First-principles data

compound & symmetry & theory & formation energy from the elements [eV atom⁻¹] \\
\hline
orthorhombic La$_4$Pd$_3$Li & Pmm2 & DFT-PBEsol & -0.52 \\